KLaSSe (R3m), (11-20) facet, film thickness 4.3 Å by GGA-PBEsol → ionization energy 4.78 eV
In5AlP3As3 (P1), N substituting for P (site 3 of 3), 1 in 6 by LDA (remark: doubtful: the k-points may have missed a band edge, or a crossing of bands) → calculated E_LUMO − E_HOMO 0.114 eV
TaMo2 (I4/mmm), neutral Ta-on-Mo antisite, 27-atom cell by HSE → mean density of states in a window of roughly ±0.4 eV centred on EF 0.421 states/eV per atom
SrMg2PtGa (I4mm), (100) facet, film thickness 4.4 Å by MVS (remark: doubtful) → mean density of states in a window of roughly ±0.2 eV centred on EF 0.428 states/eV per atom
La5Pd2Au (I4/mcm), neutral Au vacancy, 32-atom cell, from the pure elements by HSE (remark: doubtful: it includes the strain energy of another functional's geometry) → defect formation enthalpy ΔHf 2.28 eV
ordered Ga0.75Al0.25As (Pmm2), Si substituting for Ga (Si_{Ga}) (site 2 of 2), site fraction 1/12 by GGA-PBEsol (remark: doubtful) → ΔE_sub 1.40 eV
CsMgTlF4 (I4mm) by HSE → a-axis lattice constant 4.108 Å, length of lattice vector c 15.13 Å, calculated density 5.693 g/cc, avg. NN distance rNN 2.249 Å, mean separation ⟨d⟩ between magnesium and its 6 closest neighbors 2.024 Å
ZrOsAs (P-62m), (10-10) surface, 17.0 Å film by HSE → calculated energy band gap 0.00 eV; vs experimental value: bulk ZrOsAs (C22 (Fe2P type), P-62m): band gap 0 eV (a metal, no gap)
Zn3Ga5 (R-3m) by r²SCAN → calculated energy band gap 0.00 eV
ordered Hf1.5Zr0.5NbN3 (P-6m2), neutral antisite Hf on the Zr sublattice (Hf_{Zr}), supercell size: 48 atoms by BEEF-vdW → mean density of states in a window of roughly ±0.4 eV centred on EF 0.342 states/eV per atom
ordered Zn0.5Cd1.5As2O7 (P1) by GGA-PBEsol → effective mass of electrons 0.27 mₑ
CoNiGe4 (Fmmm), Si substituting for Ge (Si_{Ge}), site fraction 1/16 by BEEF-vdW → mean density of states in a window of roughly ±0.4 eV centred on EF 0.389 states/eV per atom
Ti3Pd2Al2 (R-3m), neutral antisite Al on the Ti sublattice (Al_{Ti}) (next to 6 Al, 4 Pd and 4 Ti), supercell size: 28 atoms by LDA → mean density of states in a window of roughly ±0.4 eV centred on EF 1.030 states/eV per atom, spin polarization ratio near the Fermi energy 2.32 %, total magnetization of the cell 4.331 μB, largest local spin magnetic moment μ_spin 0.723 μB
Y3Ag4InS8 (C2/m), Hg substituting for Ag (Hg_{Ag}) (site 1 of 3), site fraction 1/8 by HSE (remark: doubtful) → total magnetization of the cell 0.000 μB, largest local spin magnetic moment μ_spin 0.000 μB
A15 Nb3Te, Ga substituting for Nb (Ga_{Nb}), site fraction 1/24 by PET-MAD-S 1.6 (machine-learned potential) → ΔE_sub 1.04 eV
Co2AgAl (P-6m2), (11-20) facet, film thickness 8.0 Å by HISS → work function Φ 4.28 eV
MgC2 (P42/mnm), Pb substituting for Mg, 1 in 16 by rVV10 → calculated maximum gap around the Fermi energy 1.379 eV, calculated E_LUMO − E_HOMO 1.379 eV
YNiO3 (Pnma), (001) facet, film thickness 7.7 Å by HSE → calculated energy band gap 1.06 eV
Zr4CuC2N (R-3m), neutral Cu vacancy, 32-atom cell, from the pure elements by r²SCAN → defect formation enthalpy ΔHf 0.66 eV
La2PdZn4Ga3 (P-4m2), neutral Pd-on-Zn antisite (site 3 of 3), 30-atom cell, from the pure elements by PET-OMat-S (machine-learned potential) → defect formation enthalpy ΔHf -0.33 eV
ordered Cd0.8Mg0.2S0.6Te0.4 (Cm) by GGA-PBEsol → enthalpy of formation -0.61 eV atom⁻¹
KHgTlTe (F-43m), (110) surface, 11.3 Å film by TASK (remark: doubtful: the cells may differ in a second way, such as a distortion that only some of them made, so their differences needn't come from the stated change) → conduction band minimum below the vacuum level 1.47 eV
HfZr2NbN4 (I-4m2), neutral vacant Hf site (Va_{Hf}), supercell size: 32 atoms by r²SCAN → mean radial displacement of the defect's first coordination shell (positive outward) 0.061 Å, maximum host-atom displacement Δr_max 0.153 Å
MgPd3Cu2, film with its surfaces parallel to the (10-10) planes, parent-cubic {211} orientation, thickness of about 7 Å, with replacement of the outermost copper by gold by GGA-PBEsol → avg. NN distance rNN 2.563 Å, vertical height h between the lowest and highest atoms 6.363 Å, nearest-neighbor distance between a substituted site and the rest of the film 2.607 Å
Pt5PdCu6 (P2/m), (001) facet, film thickness 13.0 Å by vdW-DF2 → mean density of states in a window of roughly ±0.2 eV centred on EF 0.871 states/eV per atom
ordered Cd0.25Zn0.75Se0.5Te0.5 (P3m1) by r²SCAN → average volume per atom 27.1 A^3/atom
TiMo7N8 (P-6m2), Sb substituting for Mo (Sb_{Mo}) (site 3 of 4), x_Sb = 4.76% by r²SCAN → a-axis lattice constant 2.849 Å, length of lattice vector c 23.03 Å, average of the 6 shortest interatomic distances from the doping site 2.424 Å, ΔV_atom/V_atom 1.813 %
Ta2MoAlN2 (P2_1/m) by r²SCAN → mean density of states in a window of roughly ±0.4 eV centred on EF 0.361 states/eV per atom
TiRuIrSn (Imm2) by SG4 → average volume per atom 15.4 A^3/atom
Cu3Al (C2/m) by GGA-PBEsol (remark: doubtful: it relaxed to a cell whose proportions differ from the given one's by over 8%) → average volume per atom 12.0 A^3/atom
ordered TiTa0.5Nb0.5C2 (R-3m), neutral vacant Ti site (Va_{Ti}), 32-atom cell, μi = μi(pure element) by BEEF-vdW (remark: doubtful: it includes the strain energy of another functional's geometry) → defect formation enthalpy ΔHf 6.44 eV
LaTa2Ru3 (P4/mmm), neutral La vacancy, 24-atom cell by MS-PBEl → mean density of states in a window of roughly ±0.4 eV centred on EF 0.591 states/eV per atom